Task: estimate the r²SCAN result for an ordered alloy with Cd substituting for 1 of 16 Cu atoms in Cu (Fm-3m) (charge-neutral Cu15Cd supercell (Im-3m) under uniaxial tensile stress along [110]) (remark: not checked against measurements; earlier instabilities weren't tested).
Answer: ideal tensile strength σ_ideal at the first Cauchy stress maximum 4.33 GPa, critical engineering strain εc at peak tensile stress 6.2 % and Δσ_ideal/σ_ideal(pure host) -20.4 %

Task: estimate the r²SCAN result for NbN (Fm-3m) (under a constant hydrostatic pressure of 4 GPa, in tension along [111], other stresses relaxed, stress and strain counted from the hydrostatic state) (remark: not checked against measurements; in r2SCAN the structure is unstable, or nearly so, even before it's strained; another distortion may set in much earlier; earlier instabilities weren't tested).
Answer: ideal tensile strength σ_ideal at the first Cauchy stress maximum 106.5 GPa and critical engineering strain εc at peak tensile stress 52.5 %

Q: What does GGA-PBEsol give for interstitial O at the Σ5 (310)[001] symmetric tilt grain boundary in bcc Mo (one O atom per 0.31 nm² of boundary, pulled along its normal at 0 K with the lateral lattice held, 52-site bicrystal 5.2 Å across at its narrowest with boundaries 13 Å apart) (remark: not checked against measurements; a rearranged structure's, as it gave way in part first, so it may depend much on the loading steps; usually a few % past an instability)?
A: The theoretical tensile strength from the maximum of the normal stress–strain curve is 29.2 GPa.

Q: What does optB88-vdW give for WS2 (P63/mmc) (2H polytype, in tension along [2-1-10], other stresses relaxed) (remark: the same calculation in r2SCAN+rVV10 missed its lab check; the structure may change to another form before the highest stress)?
A: The ideal tensile strength σ_ideal at the first Cauchy stress maximum is 19.4 GPa.

Task: estimate the GGA-PBEsol result for an ordered alloy with Hf on 1 of 16 Ru sites in Ru (P63/mmc) (neutral Ru15Hf cell of symmetry P-6m2, in tension along [0001], other stresses relaxed) (remark: not checked against measurements; earlier instabilities weren't tested; the pure host has one before its peak).
Answer: ideal tensile strength σ_ideal at the first Cauchy stress maximum 36.7 GPa, critical engineering strain εc at peak tensile stress 12.5 % and Δσ_ideal/σ_ideal(pure host) -23.0 %

Q: What does GGA-PBEsol give for an ordered alloy with V substituting for 1 of 16 W atoms in W (Im-3m) (charge-neutral W15V cell with Pm-3m symmetry, uniaxial tensile loading along [100], all other stress components relaxed to zero) (remark: not checked against measurements; earlier instabilities weren't tested)?
A: The ideal tensile strength σ_ideal at the first Cauchy stress maximum is 30.4 GPa and the critical engineering strain εc at peak tensile stress is 15 %.

Q: What does GGA-PBEsol give for AlAs (F-43m) (stretched along [100] with all other stress components relaxed to a constant 8 GPa hydrostatic pressure, stress and strain in excess of their hydrostatic values) (remark: not checked against measurements; in r2SCAN an instability sets in before the peak)?
A: The ideal tensile strength σ_ideal at the first Cauchy stress maximum is 25.5 GPa and the critical engineering strain εc at peak tensile stress is 27.5 %.

Q: What does HSE06 on r2SCAN geometries give for GaSb (F-43m) (under uniaxial tension along [210], all other stress components relaxed) (remark: the same calculation in r2SCAN missed its lab check; a rough estimate, from a coarse k-mesh)?
A: The theoretical tensile strength (estimated at the strain of the r2SCAN stress peak) is 10.8 GPa.

Task: estimate the RPBE result for interstitial B at the Σ5 (210)[001] symmetric tilt grain boundary in CsCl-type NiAl (boron at an areal density of one atom per 0.37 nm² of interface, tensile loading normal to the interface at 0 K, no transverse strain allowed, 88-site bicrystal with a minimum width of 5.7 Å and interfaces 14 Å apart) (remark: not checked against measurements; usually a few % past an instability).
Answer: theoretical tensile strength from the maximum of the normal stress–strain curve 16.4 GPa

Task: estimate the RPBE result for thallium substituted into the Σ9 (221)[1-10] symmetric tilt grain boundary of fcc gold (thallium at an areal density of one atom per 0.51 nm² of interface, tensile loading normal to the interface at 0 K, no transverse strain allowed, 76-site bicrystal with a minimum width of 5.8 Å and interfaces 13 Å apart) (remark: not checked against measurements; a rearranged structure's, as its atoms slid first; usually a few % past an instability).
Answer: theoretical tensile strength from the maximum of the normal stress–strain curve 4.5 GPa

Q: What does RPBE give for an ordered alloy with Y substituting for 1 of 8 In atoms in InP (F-43m) (In7YP8 (F-43m), uncharged cell, stretched in the [111] direction with all other strains free to relax) (remark: not checked against measurements; earlier instabilities weren't tested)?
A: The ideal tensile strength σ_ideal at the first Cauchy stress maximum is 8.04 GPa, the critical engineering strain εc at peak tensile stress is 13.9 % and the Δσ_ideal/σ_ideal(pure host) is -13.5 %.

Task: estimate the optB88-vdW result for GaS (P6_3/mmc) (β-GaS-type phase, tensile loading in the [0001] direction, all other stresses zero) (remark: the same calculation in r2SCAN+rVV10 missed its lab check).
Answer: ideal tensile strength σ_ideal at the first Cauchy stress maximum 1.37 GPa